r²SCAN predicts that PtAgZn6 [P-6m2] has an unscreened free-electron (Drude) plasma energy of 7.94 eV, a lowest principal unscreened plasma frequency of 7.73 eV, a ħω of the lowest plasmon of 13.21 eV, a plasmonic quality factor −ε<sub>1</sub>/ε<sub>2</sub> at 633 nm of 1.8, an absorptance averaged over the solar spectrum in the opaque limit of 23 % and a luminous transmittance T<sub>lum</sub> for a 10 nm thin film of 40 %. r²SCAN gives RbZnScF<sub>6</sub> [Imma] a closest Zn–F contact distance of 1.95 angstrom, a closest Sc–F contact distance of 2.00 angstrom and a closest Rb–F contact distance of 2.83 angstrom.